| formula | symmetry | case | theory | remark | result |
|---|---|---|---|---|---|
| rhombohedral tellurium(VI) oxide | R-3c, No. 167 | Zr-on-Te substitution, 1 out of 8 | DFT-PBEsol | - | substitutional energy -3.86 eV |
| monoclinic sodium tantalum bromide NaTaBr6 | C2/m, No. 12 | 2D form, 1L nanosheet | HISS+SOC | - | computed bandgap energy 3.34 eV |
| Ti2FeCoSb2 | P-4m2 | neutral Co-on-Fe antisite, 24-atom cell, from the pure elements | DFT-r2SCAN | - | defect formation energy -0.96 eV |
| (11-20)-oriented rhombohedral Ga2NAs surface | R3m, No. 160 | film 7.2 angstroms in thickness | DFT-r2SCAN | - | surface energy per unit area 0.25 J m-2 |
| rhombohedral Ga5N4As | R3m, No. 160 | neutral interstitial O, simulation box of 30 atoms | DFT-HSE06 | - | near-Fermi-level density of states (DOS, window half-width ≈ 0.4 eV) 0.022 states/eV per atom |
| Sc3Hf3MnTeSe | P-6 | - | MACE-MPA-0 (machine-learned potential) | - | bulk modulus K 78 GPa |
| rhombohedral Ti-Ni compound Ti3Ni4 | R-3, No. 148 | Rh-on-Ni substitution (14-fold site), 1 out of 16 | DFT-r2SCAN | - | unit cell dimension a 11.16 Å; c 5.039 Å; average distance from the dopant site to its 14 nearest neighbors 2.764 Å; relative change in volume per atom 0.691 % |
| Pb6S5 | C2/m | (110) surface, 5.9 Å film | DFT-PBEsol | doubtful: the average over energy may be far from the value at the Fermi level itself, and can even change the other way | near-Fermi-level density of states (DOS, window half-width ≈ 0.2 eV) 0.346 states/eV per atom |
| tetragonal Zr4CN3 | P4/mmm, No. 123 | B-on-C substitution, 1 out of 4 | r²SCAN+D3(BJ) | - | near-Fermi-level density of states (DOS, window half-width ≈ 0.4 eV) 0.284 states/eV per atom |
| orthorhombic CuSbTe | Pnma, No. 62 | Mn-on-Cu substitution, 1 out of 8 | DFT-PBEsol | doubtful: the moment doesn't fit the electron count, so bands are partly filled on this k-mesh | net spin magnetic moment per cell 4.213 μ_B; maximum local spin moment 3.752 μ_B |
| CrCuAl2 | P4/mmm | - | MS-B86bl | - | near-Fermi-level density of states (DOS, window half-width ≈ 0.4 eV) 0.487 states/eV per atom; spin polarization P close to the Fermi level 11.75 %; maximum local spin moment 2.391 μ_B |
| (11-20)-oriented trigonal barium iridium gallium oxide BaIrGaO6 surface | P312, No. 149 | film 7.8 angstroms in thickness | DFT-PBEsol | - | work function φ 5.75 eV |
| triclinic Sr-Ca-Pd-Ir compound Sr4Ca6PdIr3 | P1, No. 1 | - | PET-MAD-S 1.6 (machine-learned potential) | - | aggregate shear-wave velocity V_S 1.758 km s⁻¹; Debye temperature from elastic wave velocities 188.0 K |
| MnAsSe4 | - | 2D form | HISS | - | maximum local spin moment 3.545 μ_B |
| Ga3AlP3As | Pm | neutral Ga-on-P antisite (next to 2 Al and 2 Ga), 32-atom cell | MN15-L | - | computed widest gap in the density of states around E_F 1.056 eV; computed HOMO-LUMO energy gap ΔE_HL 0.000 eV |
| Ti6MoCo5 | Immm | - | DFT-r2SCAN | doubtful | enthalpy of formation -0.37 eV/atom |
| tetragonal Ir-Co-Al compound Ir4CoAl5 | P4/mmm, No. 123 | - | DFT-r2SCAN | - | unit cell dimension a 2.969 Å; c 14.78 Å |
| KRhSe2 | P-3m1 | (10-10) surface, 9.9 Å film | DFT (LDA) | - | EA 3.95 eV |
| tetragonal Hf-Zr-Cu compound HfZr2Cu | P4/mmm, No. 123 | - | MACE-MPA-0 (machine-learned potential) | - | enthalpy of formation -0.10 eV/atom |
| tetragonal Ba-Ag-Zn-Al compound Ba2Ag3ZnAl4 | P-4m2, No. 115 | neutral missing Ba atom, 40-atom supercell, referenced to the pure elements | PET-MAD-S 1.6 (machine-learned potential) | - | defect formation energy 3.40 eV |
| LaCo2GeN | Cmcm | - | DFT (LDA) | doubtful: it includes the strain energy of another functional's geometry | enthalpy of formation -0.82 eV/atom |
| orthorhombic barium ytterbium nickel oxide BaYb2NiO5 | Immm, No. 71 | - | PBEsol+SOC | 4f moments left out | magnetization M 0.12 Bohr magnetons per atom |
| (110)-oriented cubic Sc-Hf-Ir-Pd compound ScHfIrPd surface | F-43m, No. 216 | film 6.9 angstroms in thickness | HISS+SOC | - | work function φ 4.00 eV |
| hexagonal Co-Ni-Cu compound Co4NiCu | P-6, No. 174 | neutral Co-on-Ni antisite, 36-atom supercell, referenced to the pure elements | MACE-MPA-0 (machine-learned potential) | - | defect formation energy 0.03 eV |